Simulation summary

[HISS+SOC] Ti2Ni2AlBi [I-42d], (110) surface, 10.3 Å film (remark: doubtful: it includes the strain energy of another functional's geometry): γ_surf = 1.86 J/m^2
[DFT (PBEsol)] TiNb2Mo3 [Cmm2]: bulk modulus = 207 GPa
[GW (G₀W₀@r2SCAN)] ZrMo2O8 [C2/m]: absorption edge at α = 10 μm⁻¹ = 4.977 eV, reflectance at 589 nm = 12.22 %, index of refraction at 589 nm = 2.075, absorption index k at 589 nm = 0.000, index of refraction at 193 nm = 2.110, absorption index k at 193 nm = 1.467
[DFT (PBEsol)] ZrTiNbN3 [I4mm], neutral Nb antisite on the Zr site, 30-atom cell: N(E) within ~0.4 eV of E_F = 0.420 states/eV per atom